a-HfO2 functionalized with OH at 6.7 groups/nm², surface O atom (bonded to 2 Hf, and to C of the adsorbate; 2.3 Å below the adsorbate-free surface's top heavy atom) beside intact adsorbed CF2, surface concentration Γ = 0.84 nm⁻²
functional: r2SCAN ΔSCF on r2SCAN+rVV10 geometries
remark: its lab check passed, but had no case like this; one small patch, and a learned potential made the glass; partly dissociated, with a bond stretched by over 18%; at best metastable, as a reacted form is lower; a bond of the surface opens
O 1s core ionization energy (relative to the vacuum level of the surface with no adsorbate, calibrated using one experimental peak): 536.10 eV
XPS chemical shift of O 1s from the substrate component: 1.75 eV
ΔBE_initial(O 1s) vs. substrate peak: 1.00 eV
final-state component of the O 1s CLS (referenced to the substrate line): 0.75 eV

a-SiO2 functionalized with OH at 4.1 groups/nm², surface O atom (bonded to Si, and to Si of the adsorbate; 0.3 Å below the adsorbate-free surface's top heavy atom; one of 2 alike) beside the adsorbed product of the step O-H* + O-SiH2Me* → (O)2SiHMe* + H2 (earlier: SiH3Me binds at O-H and loses H as H2), surface concentration Γ = 0.69 nm⁻²
functional: PBEsol ΔSCF on r2SCAN+rVV10 geometries
remark: its lab check passed, but had no case like this; one small patch, and a learned potential made the glass; the surface is metastable, as it has a lower form; the product may have lower forms
O 1s core ionization energy (relative to the vacuum level of the surface with no adsorbate, calibrated using one experimental peak): 538.18 eV
XPS chemical shift of O 1s from the substrate component: 0.02 eV